Within r²SCAN+rVV10, cubic AlCr$_{4}$Te$_{8}$ (space group #216) is found to have a modulus of the Cr atomic spin moment with SO coupling of 3.11 μB, a modulus of the Te atomic spin moment with SO coupling of 0.16 μB and a net spin magnetisation including spin-orbit coupling of 11.47 μB per formula unit.
monoclinic CsRbGeOS$_{2}$ (space group #12) was studied in r²SCAN+rVV10, where its electric field gradient V$_{zz}$ at Cs equals 8.16 ×10²¹ V/m², its Cs quadrupolar asymmetry parameter η$_{Q}$ equals 0.84, its magnitude of the Cs quadrupole coupling constant equals 0.677 MHz, its maximum cesium nuclear quadrupole resonance (NQR) frequency equals 0.134 MHz, its electric field gradient V$_{zz}$ at Rb equals 3.81 ×10²¹ V/m² and its Rb quadrupolar asymmetry parameter η$_{Q}$ equals 0.27.
Within DFT (r2SCAN), orthorhombic ZrBeCd (space group #63) is found to have a reflectivity for light of wavelength 450 nm of 65 %, a reflectivity for light of wavelength 550 nm of 65 %, a reflectivity for light of wavelength 633 nm of 61 % and a reflectivity for light of wavelength 650 nm of 60 %.
Within r²SCAN+SOC, orthorhombic AgGaTeSe (space group #24) is found to have a SO split-off energy of 0.48 eV, a spin-orbit-induced spin splitting in the valence band of 28 meV, a k-linear spin-splitting coefficient of the valence band of 0.51 eV Å, a spin-orbit-induced spin splitting in the conduction band of 0.00 meV and a spin-splitting strength α in the conduction band of 0.09 eV Å.